Calculated properties

With the study of a defect (r²SCAN+rVV10, against HSE06's band edges), we obtain for Sb on Te's site in antifluorite Li2Te in Fm-3m a defect's formation energy in mid-gap, under the growth that favours it of 0.64 eV.
Calculations on Mg4Pd5Be in Cmmm with r2SCAN yield a formation energy of -0.65 eV/atom.
Calculations on a (101)-oriented surface of Os1 Sc1 W1 in Imma with r2SCAN yield a work function of 3.01 eV.
Calculations on Ti6SiS14 in R-3 with HSE06+D3 yield a net magnetic moment of 0.00 μB/atom.